DFT results

BaBS3 (P1, No. 1) by DFT (r2SCAN) -> ρ_calc 3.15 g/cm³, energy above the convex hull of competing phases 43 meV/atom, E_coh 4.70 eV atom⁻¹
NiZnBi (F-43m, No. 216) by DFT (r2SCAN) -> ρ_calc 9.92 g/cm³, energy above the convex hull of competing phases 153 meV/atom, E_coh 2.82 eV atom⁻¹, D(E_F) 0.34 per eV per atom
ScAu4 (I4/m) by MS2 -> ρ_calc 16.04 g/cm³, D(E_F) 0.28 per eV per atom
Sc2Se2S (C2/m, No. 12) by DFT (r2SCAN) -> ρ_calc 4.01 g/cm³, energy above the convex hull of competing phases 8 meV/atom, E_coh 5.25 eV atom⁻¹